Computed values

1. AsCu<sub>5</sub>Pt<sub>6</sub> (Immm): r²SCAN density of states within about 0.4 eV of the Fermi energy 0.433 states/eV per atom
2. CrFe<sub>2</sub>Ni<sub>5</sub> (I4/mmm): r²SCAN density of states within about 0.4 eV of the Fermi energy 0.881 states/eV per atom, spin polarisation of the electronic states near the Fermi level -4.38 %, maximum spin magnetic moment on a single atom 2.879 μB
3. La<sub>2</sub>Pt<sub>3</sub>Sn (P6<sub>3</sub>/mmc), neutral Pt on the Sn site, simulation box of 36 atoms: r²SCAN density of states within about 0.4 eV of the Fermi energy 0.662 states/eV per atom
4. Co<sub>7</sub>Fe<sub>5</sub> (P3m1), Ir-on-Co substitution (site 7 of 7), 14.3% Ir substitution: TASK density of states within about 0.4 eV of the Fermi energy 0.988 states/eV per atom, spin polarisation of the electronic states near the Fermi level -65.10 %
5. CoNi (R-3m), Cu substituting for Co, 5.56% Cu: r2SCAN+rVV10 density of states within about 0.4 eV of the Fermi energy 0.994 states/eV per atom, spin polarisation of the electronic states near the Fermi level -70.89 %, total spin magnetic moment of the cell 43.57 μB, maximum spin magnetic moment on a single atom 1.935 μB
6. Co<sub>4</sub>Hf<sub>3</sub>Si<sub>6</sub>Zr<sub>3</sub> (Amm2), Ru-on-Co substitution (site 2 of 2), 1/12 substitution: r2SCAN+rVV10 density of states within about 0.4 eV of the Fermi energy 0.688 states/eV per atom
7. Zr2Cu2GeSiSb2 (P-4m2), neutral Cu-on-Zr antisite, 32-atom cell: r2SCAN+SOC density of states within about 0.4 eV of the Fermi energy 0.294 states/eV per atom
8. CoNiSi<sub>3</sub>Zr<sub>3</sub> (Amm2), Au-on-Ni substitution, 1/6 substitution: GGA-PBEsol density of states within about 0.4 eV of the Fermi energy 0.685 states/eV per atom
9. CuGa<sub>2</sub>Rh<sub>4</sub>Y (P4/mmm), Cd-on-Ga substitution (14-fold site), 1/8 substitution: HISS density of states within about 0.4 eV of the Fermi energy 0.318 states/eV per atom
10. CN<sub>2</sub>Nb<sub>2</sub>V (P3m1), S-on-C substitution (6-fold site), 1/8 substitution: r2SCAN+SOC density of states within about 0.4 eV of the Fermi energy 0.405 states/eV per atom
11. Pt<sub>3</sub>Ru<sub>2</sub> (R-3m), Ag-on-Pt substitution (next to 12 Pt), 1/21 substitution: HSE density of states within about 0.4 eV of the Fermi energy 0.786 states/eV per atom
12. Co<sub>3</sub>Ni<sub>5</sub>Pd<sub>2</sub> (Cm): HSE (remark: doubtful: the cells may be in different spin or electronic states, so their differences needn't come from the stated change) density of states within about 0.4 eV of the Fermi energy 0.373 states/eV per atom, spin polarisation of the electronic states near the Fermi level -38.24 %, maximum spin magnetic moment on a single atom 2.327 μB
13. CNNbZr (P3m1), Ta-on-Zr substitution (site 3 of 3), 1/12 substitution: HISS density of states within about 0.4 eV of the Fermi energy 0.199 states/eV per atom
14. La<sub>5</sub>Pt<sub>2</sub>Sn (Fmmm): GGA-PBEsol density of states within about 0.4 eV of the Fermi energy 1.091 states/eV per atom
15. Ge2Si5C (P3m1), Ga substituting for Si (site 3 of 5), 1 in 20: vdW-DF-cx density of states within about 0.4 eV of the Fermi energy 0.113 states/eV per atom
16. B<sub>2</sub>FeMnSc (I-4m2): HSE density of states within about 0.4 eV of the Fermi energy 0.359 states/eV per atom, spin polarisation of the electronic states near the Fermi level -13.41 %, maximum spin magnetic moment on a single atom 2.667 μB